DFT results

Calculations on tetragonal LaSc2Cu (P4mm, #99) with WC yield an atomic volume of 23 A^3/atom. Calculations on orthorhombic CN (Pnnm, #58) ((010) in-plane biaxial strain of -4.5%) with PBEsol+D3 yield a lowest optical phonon frequency at Γ (imaginary shown as negative) of 371.4 1/cm. With r2SCAN, we obtain for tetragonal Mg2AgGaSe4 (I-42m, #121) (+2.25% shear, axes [100] and [001]) a ΔE vs. the undeformed cell of 0.997 meV per atom and a σ_shear of 0.557 GPa. With r2SCAN, we obtain for rhombohedral SrNiZn2 (R3m, #160) (at the lattice parameters of SrNiCu2) (remark: without LO-TO splitting) a highest Γ-point phonon frequency of 262 1/cm. With HSE06, we obtain for CsKGa2Pb2 (P4mm) (remark: doubtful: it relaxed to a cell whose proportions differ from the given one's by over 8%) a mean density of states in a window of roughly ±0.2 eV centred on EF of 0.176 states/eV per atom. With HSEsol+SOC, we obtain for HfNbTi2C4 (P2/m) a calculated energy band gap of 0.0 eV. Calculations on monoclinic KRbLaBiSe4 (P2/m, #10) with vdW-DF3-opt1 yield a formation energy of -1.3 eV per atom. With r2SCAN, we obtain for Ba2AlNbO6 (Fm-3m) (+3% uniaxial strain along [111], other dimensions held) a mean nearest-neighbour (NN) spacing of 2.168 Å, a shortest Al–X distance (X in the first shell) of 2.001 Å and a largest Al–ligand distance in the first coordination shell of 2.001 Å. With vdW-DF-cx, we obtain for monoclinic SrPbTi2SnO8 (Cm, #8) (remark: doubtful: it includes the strain energy of another functional's geometry) a formation energy of -2.6 eV per atom. Calculations on tetragonal ZrWCoSi2 (I-4m2, #119) ((110) in-plane biaxial strain of -1.5%) with SevenNet-l3i5 (machine-learned potential) (remark: without LO-TO splitting) yield a highest Γ-point phonon frequency of 524 1/cm. Calculations on orthorhombic NiSi (Pmmn, #59) (+1.12% shear, axes [001] and [010]) with vdW-DF3-opt2 yield a mean density of states in a window of roughly ±0.2 eV centred on EF of 0.276 states/eV per atom and a Fermi velocity averaged over the Fermi surface of 5.883 10⁵ m/s. With HSE12s, we obtain for Y2GaAl (P4/mmm) an elastic stiffness coefficient c13 of 52.98 GPa, an elastic stiffness coefficient c33 of 88.09 GPa, an elastic stiffness coefficient c44 of 63.25 GPa, a Hill-averaged Poisson ratio of 0.249, a polycrystalline longitudinal sound velocity of 4.893 km s⁻¹ and a polycrystalline transverse sound velocity of 2.828 km s⁻¹. Calculations on trigonal KNaSbH (P3m1, #156) with MACE-MPA-0 (machine-learned potential) yield a bulk modulus B0 of 18 GPa. With PBEsol, we obtain for TiNb2C2 (R-3m) (remark: without LO-TO splitting) a highest Γ-point phonon frequency of 658 1/cm. Calculations on orthorhombic Al2NP (Pmc21, #26) (ε_[010] = -3%, uniaxial) with r2SCAN yield an atomic volume of 14 A^3/atom. With HSE06, we obtain for KGaO2 (Pna21) (on the lattice of KAlO2) (remark: without LO-TO splitting) a highest Γ-point phonon frequency of 834 1/cm.